Compound	System	Method	Shortest O-Mo distance (adsorbate O, surface Mo) [Å]	Adsorbate O–H bond length [Å]
OH adsorbed on CO-precovered Mo(110) with 7.1 CO per nm²	slab area 1.12 × 10⁻¹⁴ cm² per cell	rev-vdW-DF2	2.12	0.98